Compound, Space group, System, Method, Remark, Electron affinity [eV], experiment
SrBeAsH (11-20) surface, P3m1, 7.9 Å slab, GGA-PBEsol, -, 3.04, -
Ca2MgSe3 (100) surface, Immm, 8.1 Å slab, HISS, -, 2.81, -
LiBeAs, P63mc, "(11-20) surface, 9.6 Å film", rev-vdW-DF2, -, 3.50, -
SrFeO6I (11-20) surface, P312, 7.8 Å slab, GGA-PBEsol, not the ground state; doubtful: the cell isn't fully relaxed, 5.63, -
MgPb4S2Se3, R3m, "(11-20) surface, 8.3 Å film", GGA-PBEsol, "doubtful: the cells may differ in a second way, such as a distortion that only some of them made, so their differences needn't come from the stated change", 3.42, -
SbS2, -, "selenium at the sulfur position (Se_S) (next to 1 Sb) in a sheet, 1 out of 20", GGA-PBEsol, -, 3.53, -
CdS (11-20) surface, R3m, 4.1 Å slab, N12-SX, -, 3.22, CdS (P63mc): electron affinity = 4.5 eV (approximate value)
Hg2Zn3Se2Te3 (11-20) surface, R3m, 4.3 Å slab, HSE, -, 3.41, -